Computed values

## Ta2W4Mo in R-3m
r2SCAN+SOC results
electronic DOS in a window of about ±0.2 eV centered on the Fermi energy: 0.357 states/eV per atom

## Sr$_{2}$ZnGa$_{3}$ in #25
DFT-r2SCAN results
electronic DOS in a window of about ±0.2 eV centered on the Fermi energy: 0.563 states/eV per atom
orientationally averaged unscreened plasma frequency: 4.149 eV
orientation-averaged ρλ product: 17.31 10⁻¹⁶ Ω m²

## NbMoS$_{3}$Se in #156
rVV10 results
electronic DOS in a window of about ±0.2 eV centered on the Fermi energy: 0.526 states/eV per atom
Voigt–Reuss–Hill shear modulus: 27.08 GPa
VRH-averaged elastic modulus E: 69.58 GPa
single-crystal elastic constant C11: 172.8 GPa
single-crystal elastic constant C12: 54.31 GPa
single-crystal elastic constant C13: 12.80 GPa

## ScPdPtZn in #216
DFT-HSE06 results
electronic DOS in a window of about ±0.2 eV centered on the Fermi energy: 0.416 states/eV per atom
avg. Fermi velocity v$_{F}$: 7.301 10⁵ m/s

## NbRuCu in #194, on the lattice of NbRuIr
DFT (LDA) results
electronic DOS in a window of about ±0.2 eV centered on the Fermi energy: 0.822 states/eV per atom

## CaNiSn3 in I4mm
DFT-HSE06 results
electronic DOS in a window of about ±0.2 eV centered on the Fermi energy: 0.271 states/eV per atom

## Zr$_{2}$SiN in #166
DFT (LDA) results
electronic DOS in a window of about ±0.2 eV centered on the Fermi energy: 0.462 states/eV per atom
avg. Fermi velocity v$_{F}$: 5.572 10⁵ m/s
Voigt–Reuss–Hill shear modulus: 53.93 GPa
VRH-averaged elastic modulus E: 146.7 GPa
single-crystal elastic constant C11: 242.3 GPa
single-crystal elastic constant C12: 120.3 GPa

## Ta$_{2}$Mo in #63
rev-vdW-DF2 results
electronic DOS in a window of about ±0.2 eV centered on the Fermi energy: 0.831 states/eV per atom